Calculated properties

- Ba$_{2}$Bi in Pnma: r2SCAN+rVV10 Fermi-level density of states 0.071 per eV per atom
- UCo$_{2}$Zn$_{20}$ in Fd$\bar{3}$m: r2SCAN Fermi-level density of states 0.33 per eV per atom
- NaCaTlPb in F$\bar{4}$3m: r2SCAN Fermi-level density of states 0.016 per eV per atom
- Cu$_{5}$Zn$_{2}$Ge in I4/mmm: r2SCAN Fermi-level density of states 0.24 per eV per atom